[r2SCAN] Ba2Ag (I4/mmm), (110) surface, 11.5 Å film: DOS near EF (about ±0.2 eV) = 1.116 states/eV per atom